{"formula": "Hg2Zn5Se2Te5", "sg": "P1", "case": "neutral Zn vacancy (site 5 of 5), 28-atom cell, from the pure elements", "xc": "PBEsol", "E_form [eV]": 2.13}
{"formula": "MgLa2Pt3Sn4", "sg": "P-4m2", "case": "neutral La vacancy, 30-atom cell, from the pure elements", "xc": "HSE06", "remark": "doubtful: it includes the strain energy of another functional's geometry", "E_form [eV]": 4.68}
{"formula": "Ga2PBi", "sg": "I-42d", "case": "neutral P-on-Bi antisite, 32-atom cell, from the pure elements", "xc": "HSE06", "remark": "doubtful: it includes the strain energy of another functional's geometry", "E_form [eV]": -0.52}
{"formula": "Ti2CoAl", "sg": "I4/mmm", "case": "neutral Al-on-Co antisite, 32-atom cell, from the pure elements", "xc": "PBEsol", "E_form [eV]": 0.93}
{"formula": "Si5C", "sg": "Cmc21", "case": "neutral C vacancy, 60-atom cell, C-rich", "xc": "PET-MAD-S 1.6 (machine-learned potential)", "E_form [eV]": 0.50}
{"formula": "Mg3Y3IrPt2", "sg": "P31m", "case": "neutral Pt vacancy, 27-atom cell, from the pure elements", "xc": "PBEsol", "E_form [eV]": 2.87}
{"formula": "Mg6YAg4", "sg": "P-6m2", "case": "neutral Mg vacancy (13-fold site), 33-atom cell, from the pure elements", "xc": "LDA", "remark": "doubtful: it includes the strain energy of another functional's geometry", "E_form [eV]": 1.67}
{"formula": "WPd5Cu4", "sg": "P4/mmm", "case": "neutral W vacancy, 40-atom cell, from the pure elements", "xc": "r2SCAN+SOC", "remark": "doubtful: it includes the strain energy of another functional's geometry", "E_form [eV]": 1.67}
{"formula": "Cd2SeTe", "sg": "P3m1", "case": "neutral H at an interstitial site, 36-atom cell, from the pure elements", "xc": "TM", "remark": "doubtful: it includes the strain energy of another functional's geometry", "E_form [eV]": 1.65}
{"formula": "MoV3Se8", "sg": "Pm", "case": "neutral B at an interstitial site, 24-atom cell, from the pure elements", "xc": "MACE-MPA-0 (machine-learned potential)", "remark": "doubtful: it includes the strain energy of another functional's geometry", "E_form [eV]": 1.27}
{"formula": "Cs2ZrBr5I", "sg": "I4mm", "case": "neutral I vacancy, 36-atom cell, from the pure elements", "xc": "PET-OMat-S (machine-learned potential)", "E_form [eV]": 1.77}
{"formula": "Sc3SiC", "sg": "Pm-3m", "case": "neutral O at an interstitial site, 40-atom cell, from the pure elements", "xc": "SevenNet-0 (machine-learned potential)", "E_form [eV]": -5.71}
{"formula": "LiCdPSe4", "sg": "I-4", "case": "neutral Cd-on-Li antisite, 35-atom cell, from the pure elements", "xc": "r2SCAN", "E_form [eV]": 2.39}
{"formula": "La5CoSn", "sg": "P4/mmm", "case": "neutral Sn vacancy, 28-atom cell, from the pure elements", "xc": "BEEF-vdW", "remark": "doubtful: it includes the strain energy of another functional's geometry", "E_form [eV]": 3.50}
{"formula": "Au4GeBi2", "sg": "P21/m", "case": "neutral Bi vacancy (next to 6 Au and 1 Ge), 28-atom cell, from the pure elements", "xc": "r2SCAN", "remark": "doubtful: it includes the strain energy of another functional's geometry", "E_form [eV]": 0.40}
{"formula": "ScAlN2", "sg": "Cm", "case": "neutral Sc vacancy (site 3 of 3), 36-atom cell, from the pure elements", "xc": "r2SCAN", "E_form [eV]": 9.09}
{"formula": "TiNbWN3", "sg": "P-6", "case": "neutral W-on-Ti antisite, 36-atom cell, from the pure elements", "xc": "PBEsol", "E_form [eV]": 2.87}
{"formula": "Ba2AgZn3Sn4", "sg": "P-4m2", "case": "neutral Sn vacancy (site 3 of 3), 30-atom cell, from the pure elements", "xc": "PET-OMAD-S (machine-learned potential)", "E_form [eV]": 1.73}
{"formula": "SrCo2Ga3", "sg": "Cmcm", "case": "neutral Sr vacancy, 24-atom cell, from the pure elements", "xc": "r2SCAN+rVV10", "E_form [eV]": 2.21}
{"formula": "Li2YBiTe4", "sg": "P2/m", "case": "neutral Te interstitial, 32-atom cell, from the pure elements", "xc": "r2SCAN", "E_form [eV]": 1.80}
{"formula": "Ge2PtS2Te2", "case": "neutral Ge vacancy in a sheet, 35-atom cell, from the pure elements", "xc": "r2SCAN", "E_form [eV]": 2.45}
{"formula": "W2Ru5Ir", "sg": "I4/mmm", "case": "neutral Ru vacancy (next to 8 Ru and 4 W), 32-atom cell, from the pure elements", "xc": "PET-MAD-S 1.6 (machine-learned potential)", "E_form [eV]": 2.50}
{"formula": "Cd2HgSe2Te", "sg": "Cm", "case": "neutral Hg-on-Cd antisite (next to 2 Se and 2 Te), 36-atom cell, from the pure elements", "xc": "r2SCAN+D4", "E_form [eV]": 0.88}
{"formula": "Pd2AuAgSn4", "sg": "P2/m", "case": "neutral Au-on-Pd antisite (next to 2 Au and 6 Sn), 32-atom cell, from the pure elements", "xc": "PBEsol", "E_form [eV]": 0.76}